Q: What does rSCAN give for rock-salt NaBr (+1% uniaxial strain along [110])?
A: The hole mass (harmonic mean over directions) is 1.161 m_e.

Task: estimate the B1WC result for monoclinic Ga2 In2 P1 Sb3 (Cm, no. 8) (at 4.5 GPa).
Answer: computed smallest direct gap 1.052 eV

Q: What does BEEF-vdW give for monoclinic Ge1 Ti1 Zn2 (C2/m, no. 12)?
A: The volume is 15.3 Å³/atom.

Task: estimate the MACE-MPA-0+D3(BJ) (machine-learned potential) result for LiTlO (R-3m).
Answer: shear modulus (Hill average) 14.96 GPa, Young's modulus (Hill average) 39.08 GPa, elastic constant C11 90.60 GPa, elastic constant C12 33.17 GPa, elastic constant C13 15.62 GPa and elastic constant C33 34.40 GPa

Task: estimate the DFT-PBEsol result for Hf3Sn (P63/mmc).
Answer: volume 20.9 Å³/atom

Task: estimate the N12 result for orthorhombic B1 C1 Hf2 (Amm2, no. 38).
Answer: volume 11.8 Å³/atom

Task: estimate the Stillinger-Weber (force field) result for monoclinic Cd1 S1 Se2 Zn2 (Cm, no. 8) (+3% uniaxial strain along [100]).
Answer: energy relative to the unstrained cell 6.145 meV/atom and uniaxial stress, positive in tension 2.892 GPa

Q: What does GAM give for rhombohedral Cd2 Hg1 S5 Zn2 (R3m, no. 160)?
A: The energy of formation is -0.45 eV/atom.

Q: What does DFT (LDA) give for hexagonal C2 Si1 Ta1 (P63mc, no. 186)?
A: The density of states within about 0.2 eV of the Fermi level is 0.345 states/eV per atom.

Q: What does DFT-PBEsol give for tetragonal La3 Sr1 Zn2 (P4/mmm, no. 123)?
A: The lowest optical phonon at the zone centre (negative if imaginary) is 52.29 cm⁻¹.

Q: What does hybrid DFT (HSE06) give for BaAl2O4 (P6322) (-1.5% uniaxial strain along [0001])?
A: The lattice constant a is 5.226 Å, the lattice constant c is 8.754 Å, the density is 4.094 g/cm³, the mean distance to the nearest neighbour is 1.900 Å, the shortest distance from O to its first shell of neighbours is 1.727 Å and the longest distance from O to its first shell of neighbours is 1.751 Å.
Measurements on unstrained BaAl2O4 (P63) find a density of 3.99 g/cm³. Measurements on unstrained BaAl2O4 (hexagonal P6_322, P6322) find a = 5.221, c = 8.79 Å.

Q: What does MACE-MPA-0 (machine-learned potential) give for VCuPd2 (I-4m2) (remark: without LO-TO splitting)?
A: The top optical phonon is 208 cm-1.